[r2SCAN] Mg-Ir-Au compound Mg₅IrAu [P4/mmm]: Au quadrupolar coupling constant CQ (absolute value) = 268 MHz, highest ν_NQR(Au) = 134 MHz
[r2SCAN+rVV10 shifted to the HSE06 gap] C₂₆H₂₂Bi₂Br₆S₄ [P1̄]: constringence = 3.8
[r2SCAN with HSE06 band edges] Pr4Ga2O9 [P21/c], Pr on Ga's site, site 4e at 0.15 0.19 0.62, in the growth that favours it most (remark: further charges may be stable): formation energy (charge 0, Fermi level at VBM) = 2.00 eV
[r2SCAN+rVV10] NaHgReO4 [Cmcm]: Hg quadrupolar coupling constant CQ (absolute value) = 30.8 MHz, highest ν_NQR(Hg) = 15.4 MHz